Simulation summary

We ran transition-state theory on HSE06-D3(BJ)//r²SCAN+rVV10 with a ωB97M-V cluster correction on the reaction O-GeCl3* + NH3 → O-GeCl2(NH2)* + HCl (co-reactant's ligand exchange; following O-H* + GeCl4 → O-GeCl3* + HCl; the grafted Ge is bonded to one O of the surface) on α-cristobalite SiO2(101) with a single-silanol surface concentration of 4.9 × 10¹⁴ cm⁻² (slab area 1.63 nm² per cell) (remark: r2SCAN+rVV10 missed its lab check on barriers; the products lie above the transition state) and found that its log_10 r for barrier crossing from the gas phase (r in s⁻¹ per unoccupied site, p = 1 Torr, T = 100 °C) is 1.2, its log_10 r for barrier crossing from the gas phase (r in s⁻¹ per unoccupied site, p = 1 Torr, T = 200 °C) is 1.2, its log_10 r for barrier crossing from the gas phase (r in s⁻¹ per unoccupied site, p = 1 Torr, T = 300 °C) is 1.1, its log_10 r for barrier crossing from the gas phase (r in s⁻¹ per unoccupied site, p = 1 Torr, T = 400 °C) is 1.2, its log10 of the first-order rate constant in s⁻¹ for barrier crossing from the adsorbed state at 100 °C is 3.0 and its log10 of the first-order rate constant in s⁻¹ for barrier crossing from the adsorbed state at 200 °C is 5.0.